Calculated properties

| crystal | space group | functional | result |
|---|---|---|---|
| YPt4In | C2/m | DFT-r2SCAN | calculated density 14.46 g/cm3; atomisation energy per atom 5.70 eV per atom; DOS at the Fermi level 0.358 per eV per atom |
| Ti5As2 | Pmc21 | r2SCAN+rVV10 | total magnetic moment per atom 0.0 μ_B/atom |